Simulation summary

- ruthenium (P63/mmc, hexagonal), ordered alloy with nickel at a site fraction x = 1/16 on the ruthenium sublattice, neutral Ru15Ni cell of symmetry P-6m2, in tension along [0001], other stresses relaxed: DFT-r2SCAN (remark: run without spin, though a magnetic state lies lower at the highest stress) transverse strain along [2-1-10] at 10.8% tensile strain -2.0 %, transverse strain along [2-1-10] at 12.5% tensile strain -2.4 %, transverse strain along [2-1-10] at 15% tensile strain -2.8 %
- copper (Fm-3m, cubic), ordered alloy with tungsten at a site fraction x = 1/16 on the copper sublattice, neutral Cu15W cell of symmetry Im-3m, in tension along [110], other stresses relaxed: DFT-r2SCAN transverse strain along [001] at 8.1% tensile strain -8.8 %, transverse strain along [001] at 8.8% tensile strain -9.8 %, transverse strain along [001] at 10% tensile strain -12.1 %